crystal & symmetry & theory & remark & result & observed \\
\hline
D03 GaMn$_3$ & Fm$\bar{3}$m, no. 225 & DFT (r2SCAN) & not the ground state; doubtful & net spin moment 1.62 μB/atom & GaMn3 (cubic D0_3, Fm-3m): saturation moment per atom = 0.133 μB (film, 300 K, on V-buffered MgO, possible atomic disorder) \\
PdNiGa2 & P4/mmm & MS-PBEl & doubtful: it includes the strain energy of another functional's geometry & formation energy per atom -0.51 eV atom⁻¹ & - \\